Calculated properties

Ca2Ta2O7 [Fd-3m], +1.6% uniaxial strain along [111], other dimensions held by hybrid DFT (HSE06) -> conduction-band effective mass 0.71 m_0
Ca2Sr2NaB3N6 [Fmmm] by LMBJ -> conduction-band effective mass 0.47 m_0